Relaxed structures from a DFT study of interstitial H near the interface of amorphous Al2O3 on amorphous Si3N4

They can include metastable forms and reference structures, such as a clean host or a free molecule. Learned potentials proposed many of the starting structures, and made any amorphous part.

A periodic cell (Al52HN72O78Si54, charge -1), relaxed in r2SCAN:
257
Lattice="11 0 0 0 11 0 0 0 22.616" pbc="T T T"
Si 5.838 1.118 0.222
N 6.603 2.663 0.213
O 0.113 4.748 0.244
Si 0.871 6.215 0.175
N 4.5 4.837 0.261
N 10.73 1.931 0.399
N 0.131 10.237 0.442
O 10.981 7.527 0.533
Si 10.119 8.909 0.719
N 2.278 3.223 0.771
Si 5.96 4.17 0.756
Al 2.014 9.89 0.769
Al 8.79 2.368 0.959
O 8.601 0.563 1.089
Si 3.184 1.751 1.066
N 2.207 6.062 1.196
N 1.986 0.617 1.311
Si 3.124 4.619 1.28
Si 3.349 7.328 1.445
N 6.918 9.086 1.447
Si 0.324 0.678 1.499
N 8.633 6.05 1.638
N 6.076 0.543 1.794
Si 7.519 10.689 1.999
N 2.526 8.696 2.053
N 6.377 4.617 2.34
N 9.457 9.058 2.254
N 4.749 6.991 2.423
N 4.067 1.89 2.534
Si 8.703 7.485 2.649
Si 5.918 8.327 2.642
N 8.799 3.161 2.682
Si 8.077 4.734 2.662
N 3.629 4.482 2.962
Si 4.91 0.407 3.052
N 10.925 0.378 3.125
Si 5.059 5.417 3.195
N 4.874 9.582 3.173
Si 3.232 9.315 3.497
N 7.215 7.547 3.561
Si 9.688 10.206 3.559
N 8.097 10.837 3.641
Si 3.386 2.935 3.726
N 9.917 7.099 3.711
N 2.863 10.976 3.893
N 1.716 2.485 3.976
Si 1.343 0.838 4.061
N 0.228 4.743 4.085
Si 8.89 3.045 4.438
N 8.369 5.017 4.43
N 5.614 0.734 4.554
Si 10.042 5.688 4.627
H 1.107 7.819 4.709
N 5.621 5.584 4.776
Si 7.143 6.384 4.843
Si 10.691 7.925 4.941
Si 7.2 0.388 5.008
Si 0.72 3.493 5
N 10.169 9.534 5.057
N 2.852 8.88 5.155
N 7.689 2.177 5.3
N 4.064 2.82 5.343
N 10.247 2.712 5.533
Si 2.748 10.548 5.611
N 1.179 0.276 5.707
Si 4.91 1.415 5.909
N 10.247 6.689 6.079
N 7.189 10.144 6.277
N 7.027 6.915 6.427
Si 10.869 10.44 6.351
N 1.567 3.753 6.484
Si 5.363 5.739 6.489
Si 2.895 7.891 6.512
N 3.821 0.33 6.639
Si 3.265 3.535 6.692
N 4.505 7.326 6.746
Si 7.18 2.884 6.821
N 9.656 0.439 7.033
N 3.893 5.042 7.086
Si 7.175 8.448 7.102
N 6.093 1.573 7.179
Si 9.999 2.102 7.202
N 1.788 6.759 7.216
N 6.251 4.288 7.276
Si 0.097 6.488 7.501
Si 8.276 10.569 7.528
N 0.397 9.414 7.614
N 8.616 2.854 7.849
N 8.668 8.909 7.782
N 3.116 9.044 7.869
N 3.524 2.567 8.127
Si 0.892 3.912 8.076
Si 3.506 0.871 8.228
Si 2.928 5.883 8.208
Si 4.493 8.069 8.256
N 0.254 2.372 8.445
N 10.67 5.038 8.388
N 6.107 8.473 8.601
Si 10.095 8.828 8.61
Si 1.765 9.689 8.646
N 2.019 0.354 8.829
Si 6.254 1.107 8.839
N 10.611 7.322 8.947
N 7.588 0.043 9.044
Si 5.995 4.045 9.014
N 2.132 4.624 9.032
N 4.741 0.495 9.385
N 3.758 6.929 9.41
Si 8.259 3.242 9.489
N 6.673 2.547 9.605
Si 3.243 3.466 9.591
N 7.462 4.823 9.566
Si 1.157 1.561 9.694
Si 10.603 5.966 9.888
N 4.648 4.328 10.026
N 9.903 9.789 9.97
Si 6.149 8.49 10.305
N 1.562 9.174 10.278
Si 8.374 10.348 10.425
N 2.311 2.488 10.633
Al 3.027 8.155 10.713
N 9.347 3.106 10.824
O 6.24 6.786 10.847
Si 7.57 5.768 10.87
N 4.667 9.137 10.92
N 0.247 0.864 10.984
Al 4.502 5.844 11.023
O 0.698 5.866 11.05
O 9.232 5.97 10.966
Si 0.266 10.077 10.961
Si 4.557 10.884 10.956
N 7.464 9.058 11.21
Si 9.829 1.649 11.617
N 8.633 0.474 11.657
O 3.231 0.138 11.946
O 3.366 6.926 11.966
N 5.662 0.463 12.126
Al 9.283 4.369 12.164
Al 2.635 1.795 12.317
O 7.594 5.058 12.423
O 10.966 9.612 12.437
O 4.911 5.213 12.809
Al 0.961 5.804 12.76
Al 7.34 0.325 12.878
Al 7.274 8.479 12.984
O 3.987 2.789 13.084
O 9.916 2.294 13.225
O 1.947 4.418 13.348
O 10.539 4.765 13.263
Al 5.343 1.775 13.437
Al 4.706 10.251 13.379
Al 4.261 7.272 13.487
O 6.125 7.269 13.501
O 1.452 1.705 13.73
O 1.122 7.207 13.699
Al 9.919 9.729 13.731
Al 6.45 5.513 13.815
O 8.86 8.267 13.802
O 7.079 1.788 13.933
Al 0.524 3.327 13.881
Al 3.643 4.408 13.931
O 6.597 9.869 13.894
O 3.896 8.881 13.954
O 8.73 10.916 14.25
O 4.472 0.601 14.485
Al 8.815 1.737 14.81
O 3.774 6.174 14.788
O 0.262 9.858 14.906
Al 0.995 0.534 15.043
Al 0.869 8.196 15.024
O 7.841 5.975 15.082
O 5.932 4.289 15.153
Al 8.8 7.421 15.399
O 8.735 3.426 15.516
Al 7.459 10.282 15.55
O 10.504 1.255 15.716
O 0.511 3.583 15.669
O 3.365 3.68 15.656
O 10.511 7.389 15.961
O 2.327 0.125 16.113
Al 4.245 0.259 16.198
Al 7.449 4.568 16.172
O 2.171 8.276 16.216
Al 3.079 6.763 16.256
O 8.092 8.78 16.323
O 8.161 0.875 16.43
Al 4.924 3.464 16.502
O 6.021 10.695 16.45
O 1.73 5.681 16.598
Al 10.05 3.581 16.668
Al 1.938 3.924 16.663
O 4.862 1.764 16.895
Al 0.155 6.301 17.203
Al 9.904 0.808 17.35
Al 6.61 1.312 17.29
Al 2.317 9.722 17.273
O 6.802 3.193 17.356
O 9.773 5.194 17.372
O 6.792 5.674 17.563
O 3.971 10.106 17.594
O 4.14 6.825 17.655
O 9.59 2.486 17.988
O 9.574 10.18 18.036
O 4.535 4.166 18.095
Al 5.84 6.972 18.226
Al 8.208 8.956 18.205
O 1.483 3.414 18.294
O 6.354 8.607 18.294
O 0.48 0.798 18.357
O 1.343 9.268 18.623
Al 5.412 10.103 18.627
Al 6.298 4.325 18.743
O 6.692 0.396 18.845
O 0.821 6.444 18.818
O 8.972 7.437 18.798
Al 3.653 6.215 19.294
Al 10.965 10.281 19.278
Al 1.466 1.912 19.406
Al 9.16 5.761 19.36
Al 9.209 3.142 19.554
Al 4.002 3.366 19.65
O 7.902 4.453 19.601
O 3.255 1.786 19.683
O 10.33 4.481 19.786
O 5.366 6.149 19.832
Al 1.084 4.822 19.936
Al 1.271 7.825 19.881
O 2.928 4.79 19.982
O 3.088 7.712 20.01
O 8.017 9.449 20.032
O 5.685 3.412 20.186
O 4.515 10.162 20.161
Al 7.887 0.274 20.302
O 9.787 0.259 20.447
O 8.102 2.073 20.382
O 10.847 8.778 20.409
Al 9.19 8.184 20.594
O 1.401 0.53 20.702
O 1.03 3.147 20.909
Al 3.316 0.344 20.957
O 9.046 6.455 21.075
Al 7.202 3.405 21.222
O 1.127 6.332 21.178
Al 4.107 8.704 21.181
O 5.93 8.087 21.463
Al 10.932 0.513 21.697
O 6.747 0.025 21.801
Al 5.323 6.328 21.854
O 2.865 9.756 21.888
O 6.809 5.232 22.186
Al 7.041 9.214 22.246
O 8.784 3.739 22.272
O 8.854 8.8 22.274
N 4.193 1.204 22.39
Al 8.667 5.494 22.517
O 3.944 7.461 22.513
Si 0.781 3.261 22.568

A periodic cell (Al52HN72O78Si54, charge -1), relaxed in r2SCAN:
257
Lattice="11 0 0 0 11 0 0 0 22.616" pbc="T T T"
N 6.622 2.641 0.23
O 0.113 4.728 0.232
Si 0.887 6.187 0.158
Si 5.832 1.101 0.253
N 4.535 4.809 0.262
N 10.752 1.901 0.459
O 0.019 7.51 0.514
N 0.145 10.22 0.475
Si 10.145 8.882 0.726
N 2.288 3.207 0.789
Si 6 4.155 0.765
Al 2.031 9.87 0.765
Al 8.812 2.332 0.969
O 8.579 0.541 1.102
Si 3.193 1.734 1.086
N 2.214 6.019 1.182
N 2.011 0.587 1.33
Si 3.157 4.595 1.28
Si 3.333 7.298 1.416
N 6.915 9.096 1.401
Si 0.359 0.635 1.575
N 8.786 6.004 1.643
N 6.021 0.516 1.829
N 2.542 8.67 2.023
Si 7.478 10.685 2.004
N 6.442 4.622 2.338
N 9.508 8.979 2.27
N 4.729 6.948 2.372
Si 5.886 8.298 2.549
N 4.057 1.877 2.555
Si 8.687 7.456 2.608
N 8.852 3.139 2.681
Si 8.155 4.716 2.657
N 3.679 4.463 2.964
Si 4.817 0.34 3.115
N 0.01 0.261 3.211
Si 5.107 5.417 3.169
N 4.886 9.509 3.202
N 7.133 7.422 3.347
Si 3.224 9.249 3.508
Si 9.722 10.121 3.601
N 8.117 10.792 3.634
Si 3.388 2.922 3.733
N 1.726 2.424 4.037
N 9.586 7.181 3.993
N 2.993 10.901 3.967
N 0.38 4.859 4.112
Si 1.472 0.72 4.174
Si 8.89 3.094 4.44
N 8.447 4.963 4.439
N 5.635 0.749 4.551
Si 10.184 5.778 4.673
Si 7.23 6.398 4.724
N 5.713 5.588 4.786
H 2.842 6.137 4.805
Si 7.232 0.452 4.965
Si 0.737 3.512 4.986
N 2.737 8.662 5.066
N 10.012 9.483 5.186
N 7.7 2.209 5.292
N 4.072 2.852 5.357
N 10.252 2.775 5.515
Si 9.358 7.927 5.519
N 1.263 0.063 5.759
Si 4.917 1.428 5.898
Si 2.905 7.156 5.856
Si 2.82 10.195 5.92
N 7.657 7.483 5.975
N 10.244 6.647 6.202
N 7.221 10.332 6.33
Si 5.209 5.534 6.421
Si 10.873 10.383 6.385
N 1.523 3.727 6.517
N 3.861 0.356 6.639
N 4.586 7.235 6.57
Si 3.195 3.466 6.709
Si 7.2 2.931 6.801
N 9.737 0.506 7.054
N 3.791 4.991 7.096
Si 7.165 8.69 7.059
N 6.07 1.69 7.195
Si 10.039 2.167 7.192
N 1.809 6.731 7.206
N 6.295 4.409 7.251
Si 0.145 6.523 7.576
Si 8.343 10.713 7.566
N 3.108 9.24 7.683
N 0.363 9.42 7.691
N 8.631 2.91 7.83
N 8.693 9.019 7.791
Si 4.372 8.132 7.995
Si 0.89 3.94 8.129
Si 3.522 0.858 8.235
N 3.506 2.565 8.152
Si 2.895 5.906 8.252
N 6.035 8.501 8.443
N 0.248 2.41 8.489
N 10.688 5.067 8.465
Si 1.781 9.71 8.614
Si 10.095 8.864 8.682
N 2.021 0.382 8.844
Si 6.258 1.187 8.84
Si 6.032 4.127 9.018
N 10.597 7.348 9.002
N 7.611 0.132 9.068
N 2.139 4.641 9.086
N 3.738 7.047 9.283
N 4.769 0.556 9.403
Si 8.292 3.293 9.481
N 7.51 4.888 9.544
N 6.693 2.628 9.596
Si 3.259 3.477 9.606
Si 1.174 1.583 9.71
Si 10.609 5.993 9.944
N 4.659 4.399 9.987
N 9.899 9.811 10.037
Si 6.112 8.518 10.182
N 1.584 9.193 10.258
Si 8.365 10.383 10.445
N 2.337 2.501 10.659
Al 3.063 8.2 10.656
N 9.343 3.125 10.841
O 6.232 6.812 10.782
Si 7.584 5.813 10.87
N 4.679 9.181 10.867
N 0.26 0.889 11.001
Al 4.544 5.867 11.044
O 9.24 6.001 11.014
Si 0.3 10.1 10.973
Si 4.583 10.919 10.955
O 0.711 5.895 11.093
N 7.43 9.065 11.124
Si 9.837 1.665 11.633
N 8.644 0.481 11.697
O 3.408 6.969 11.908
O 3.259 0.147 11.971
N 5.675 0.505 12.134
Al 9.269 4.379 12.195
Al 2.643 1.805 12.341
O 7.572 5.078 12.411
O 0.032 9.643 12.462
O 4.908 5.224 12.798
Al 0.952 5.816 12.799
Al 7.341 0.361 12.908
Al 7.256 8.511 12.925
O 3.99 2.813 13.098
O 9.92 2.317 13.238
O 10.529 4.782 13.293
O 1.944 4.432 13.372
Al 4.682 10.296 13.368
Al 5.349 1.807 13.457
Al 4.251 7.309 13.465
O 6.118 7.292 13.458
O 1.456 1.715 13.748
O 1.163 7.224 13.714
Al 9.923 9.758 13.713
Al 6.441 5.541 13.813
O 8.849 8.299 13.762
Al 0.524 3.338 13.903
Al 3.645 4.428 13.946
O 3.893 8.913 13.939
O 6.604 9.889 13.873
O 7.082 1.817 13.96
O 8.736 10.938 14.267
O 4.468 0.631 14.493
Al 8.821 1.75 14.839
O 3.781 6.202 14.77
O 0.247 9.872 14.922
Al 0.871 8.219 15.028
Al 0.994 0.543 15.06
O 5.927 4.308 15.148
O 7.833 5.997 15.065
Al 8.797 7.446 15.367
O 8.74 3.446 15.526
Al 7.466 10.291 15.549
O 10.507 1.27 15.734
O 0.516 3.592 15.69
O 3.374 3.703 15.673
O 10.508 7.392 15.939
O 2.33 0.132 16.124
Al 4.25 0.27 16.204
Al 7.447 4.585 16.168
Al 3.085 6.775 16.249
O 2.174 8.288 16.221
O 8.105 8.792 16.319
O 8.168 0.885 16.447
O 6.026 10.713 16.432
Al 4.934 3.474 16.52
O 1.736 5.693 16.595
Al 10.053 3.593 16.685
Al 1.945 3.936 16.682
O 4.858 1.771 16.915
Al 0.157 6.316 17.194
Al 6.611 1.319 17.298
Al 2.328 9.728 17.284
Al 9.907 0.815 17.37
O 6.791 3.207 17.352
O 9.778 5.209 17.381
O 6.805 5.682 17.553
O 4.157 6.821 17.641
O 3.986 10.107 17.592
O 9.591 2.495 17.996
O 4.535 4.176 18.113
O 9.575 10.191 18.068
Al 5.854 6.979 18.215
Al 8.217 8.961 18.217
O 1.49 3.426 18.317
O 6.366 8.613 18.29
O 0.479 0.809 18.378
O 1.355 9.279 18.633
Al 5.418 10.101 18.638
O 6.701 0.386 18.845
Al 6.304 4.347 18.76
O 0.817 6.447 18.811
O 8.978 7.442 18.806
Al 9.184 5.758 19.348
Al 3.677 6.186 19.281
Al 10.982 10.292 19.312
Al 1.466 1.91 19.435
Al 9.217 3.143 19.566
O 7.916 4.456 19.599
O 3.256 1.776 19.694
Al 4.014 3.352 19.667
O 10.347 4.471 19.787
O 5.397 6.128 19.812
Al 1.099 4.806 19.933
Al 1.287 7.818 19.875
O 2.944 4.778 20
O 3.107 7.693 19.985
O 8.014 9.438 20.066
O 5.699 3.405 20.192
O 4.523 10.151 20.166
Al 7.894 0.271 20.315
O 8.104 2.064 20.367
O 10.866 8.771 20.416
O 9.793 0.251 20.489
Al 9.213 8.17 20.602
O 1.397 0.511 20.717
O 1.029 3.123 20.928
Al 3.322 0.33 20.97
O 9.082 6.437 21.072
Al 7.212 3.378 21.232
O 1.144 6.31 21.164
Al 4.114 8.681 21.172
O 5.938 8.068 21.458
Al 10.941 0.498 21.745
O 6.746 0.028 21.802
Al 5.348 6.31 21.861
O 2.87 9.735 21.877
O 6.852 5.222 22.204
Al 7.066 9.215 22.205
O 8.808 3.695 22.26
O 8.882 8.775 22.281
N 4.194 1.201 22.396
Al 8.738 5.453 22.508
O 3.939 7.422 22.483
Si 0.79 3.235 22.592

A periodic cell (Al52HN72O78Si54, net moment 1 μB), relaxed in r2SCAN:
257
Lattice="11 0 0 0 11 0 0 0 22.616" pbc="T T T"
Si 0.852 6.198 0.138
Si 5.811 1.145 0.213
N 6.557 2.69 0.183
O 0.089 4.739 0.227
N 4.457 4.852 0.231
N 10.721 1.923 0.414
O 10.981 7.511 0.506
N 0.1 10.226 0.457
Si 5.92 4.189 0.714
Si 10.113 8.877 0.734
N 2.251 3.224 0.789
Al 1.985 9.902 0.762
Al 8.814 2.39 0.973
O 8.603 0.576 1.088
Si 3.149 1.747 1.079
N 2.16 6.05 1.196
N 1.952 0.616 1.345
Si 3.103 4.625 1.267
Si 3.286 7.332 1.411
N 6.894 9.166 1.385
Si 0.285 0.651 1.524
N 8.679 6.032 1.634
N 6.064 0.612 1.802
N 2.478 8.697 2.036
Si 7.489 10.739 1.983
N 6.318 4.65 2.295
N 9.522 8.924 2.309
N 4.683 7.024 2.381
N 4.029 1.903 2.549
Si 5.861 8.378 2.53
N 8.812 3.209 2.649
Si 8.018 4.72 2.624
Si 8.638 7.438 2.629
N 3.599 4.515 2.977
Si 4.906 0.437 3.058
N 4.841 9.616 3.144
N 10.92 0.293 3.156
Si 5.033 5.473 3.159
N 7.091 7.534 3.381
Si 3.201 9.306 3.469
Si 9.68 10.116 3.601
N 8.098 10.81 3.623
Si 3.359 2.955 3.724
N 2.86 10.967 3.907
N 1.679 2.497 4
Si 1.324 0.814 4.068
H 1.153 6.648 4.101
N 9.474 7.029 4.051
N 10.691 4.514 4.262
Si 9.12 3.336 4.44
N 8.104 5.001 4.38
N 5.657 0.798 4.54
Si 10.847 6.138 4.573
Si 7.156 6.453 4.712
N 5.595 5.701 4.782
Si 7.281 0.554 4.961
Si 0.661 3.398 5.085
N 2.785 8.806 5.128
N 7.774 2.335 5.242
N 10.013 9.446 5.158
N 4.026 2.835 5.349
N 10.299 2.53 5.589
Si 9.333 7.883 5.585
Si 2.746 10.505 5.603
N 1.167 0.198 5.69
Si 4.925 1.441 5.896
N 7.659 7.428 6.027
N 10.486 6.796 6.169
N 7.239 10.331 6.324
Si 5.207 5.555 6.437
Si 10.877 10.366 6.363
N 1.512 3.819 6.508
Si 2.993 7.857 6.503
N 3.841 0.32 6.608
Si 3.186 3.483 6.701
N 4.671 7.272 6.739
Si 7.245 2.958 6.768
N 3.813 4.98 7.1
Si 7.193 8.674 7.076
N 9.773 0.43 7.15
N 6.098 1.693 7.163
Si 10.054 2.091 7.242
N 6.317 4.423 7.253
N 1.907 6.758 7.289
Si 0.231 6.562 7.62
N 0.468 9.397 7.639
Si 8.357 10.673 7.571
N 8.767 8.977 7.724
N 8.659 2.888 7.842
N 3.22 9.015 7.853
N 3.494 2.546 8.121
Si 3.538 0.851 8.21
Si 0.875 3.952 8.154
Si 2.967 5.851 8.3
Si 4.582 8.027 8.264
N 0.293 2.393 8.495
N 10.702 5.11 8.472
N 6.202 8.453 8.574
Si 10.162 8.875 8.642
Si 1.841 9.659 8.644
N 2.062 0.33 8.822
Si 6.287 1.159 8.813
Si 6.063 4.103 9.029
N 10.694 7.391 9.015
N 7.616 0.074 9.067
N 2.155 4.607 9.096
N 4.787 0.516 9.361
N 3.849 6.912 9.422
Si 8.309 3.272 9.491
N 6.715 2.588 9.585
Si 3.284 3.44 9.605
N 7.53 4.851 9.585
Si 1.216 1.545 9.7
N 4.684 4.339 10
Si 10.592 6.045 9.976
N 9.935 9.822 9.99
Si 6.219 8.474 10.306
N 1.629 9.169 10.286
Si 8.403 10.365 10.448
N 2.375 2.451 10.645
Al 3.094 8.153 10.725
N 9.371 3.108 10.834
Si 7.677 5.772 10.914
O 6.313 6.781 10.866
N 4.728 9.144 10.864
Si 4.613 10.892 10.935
N 0.301 0.856 10.998
O 9.233 6.203 10.96
Si 0.32 10.063 10.974
Al 4.587 5.829 11.063
O 0.736 5.921 11.083
N 7.5 9.08 11.217
Si 9.867 1.633 11.576
N 8.674 0.474 11.682
O 3.286 0.117 11.955
O 3.454 6.936 11.971
N 5.697 0.49 12.114
Al 2.664 1.775 12.332
Al 9.235 4.047 12.434
O 0.005 9.6 12.446
O 7.664 5.003 12.452
O 4.974 5.178 12.804
Al 0.944 5.827 12.786
Al 7.363 0.339 12.89
Al 7.296 8.492 12.989
O 3.993 2.798 13.084
O 9.851 2.365 13.2
O 10.558 4.758 13.289
Al 5.366 1.804 13.431
O 1.983 4.462 13.358
Al 4.706 10.294 13.368
Al 4.295 7.311 13.505
O 6.153 7.272 13.496
O 1.439 1.722 13.723
O 1.16 7.223 13.721
Al 9.933 9.745 13.725
Al 6.486 5.515 13.823
O 8.875 8.289 13.812
O 7.1 1.817 13.926
Al 0.613 3.38 13.916
Al 3.68 4.427 13.936
O 3.918 8.916 13.947
O 6.611 9.887 13.887
O 8.743 10.933 14.257
O 4.484 0.636 14.479
Al 8.803 1.735 14.85
O 3.816 6.192 14.783
O 0.266 9.883 14.911
Al 0.88 8.223 15.031
Al 0.992 0.556 15.058
O 7.858 5.987 15.087
O 5.951 4.296 15.154
Al 8.811 7.439 15.408
O 8.746 3.444 15.501
Al 7.46 10.282 15.554
O 10.496 1.278 15.718
O 0.544 3.585 15.692
O 3.381 3.695 15.653
O 10.523 7.413 15.961
O 2.333 0.148 16.112
Al 4.251 0.276 16.194
Al 7.462 4.587 16.187
Al 3.092 6.781 16.244
O 2.189 8.299 16.211
O 8.091 8.789 16.334
O 8.158 0.886 16.438
O 6.021 10.714 16.433
Al 4.94 3.475 16.502
O 1.746 5.696 16.59
Al 10.065 3.592 16.663
Al 1.969 3.943 16.686
O 4.862 1.777 16.905
Al 0.162 6.309 17.187
Al 6.604 1.321 17.296
O 9.773 5.209 17.349
Al 2.321 9.74 17.274
Al 9.897 0.823 17.362
O 6.804 3.208 17.355
O 6.79 5.692 17.561
O 4.144 6.84 17.647
O 3.975 10.126 17.593
O 9.586 2.506 17.979
O 4.526 4.18 18.086
O 9.547 10.202 18.063
Al 5.837 6.989 18.224
Al 8.191 8.971 18.223
O 1.48 3.434 18.309
O 6.346 8.625 18.304
O 0.469 0.814 18.36
O 1.33 9.286 18.612
Al 5.398 10.114 18.643
Al 6.289 4.346 18.743
O 6.689 0.394 18.842
O 0.815 6.455 18.802
O 8.958 7.457 18.812
Al 3.645 6.227 19.281
Al 10.96 10.297 19.289
Al 1.45 1.923 19.419
Al 9.157 5.779 19.362
Al 9.2 3.163 19.543
Al 3.993 3.374 19.642
O 7.895 4.473 19.597
O 3.238 1.796 19.691
O 10.327 4.494 19.771
O 5.359 6.161 19.825
Al 1.083 4.821 19.914
Al 1.262 7.836 19.861
O 2.926 4.801 19.974
O 3.076 7.729 19.988
O 7.983 9.451 20.087
O 5.676 3.421 20.173
O 4.495 10.18 20.168
Al 7.877 0.296 20.301
O 8.093 2.087 20.354
O 10.845 8.787 20.409
O 9.768 0.262 20.457
Al 9.193 8.189 20.608
O 1.374 0.532 20.708
O 1.016 3.147 20.91
Al 3.293 0.355 20.961
O 9.05 6.459 21.076
Al 7.193 3.403 21.207
O 1.124 6.322 21.152
Al 4.078 8.717 21.175
O 5.889 8.107 21.47
Al 10.906 0.507 21.712
O 6.725 0.07 21.787
Al 5.297 6.349 21.834
O 2.836 9.768 21.884
O 6.789 5.261 22.184
Al 7.043 9.251 22.18
O 8.764 3.735 22.251
O 8.853 8.788 22.291
N 4.157 1.202 22.406
Al 8.66 5.488 22.504
O 3.883 7.459 22.484
Si 0.764 3.252 22.566
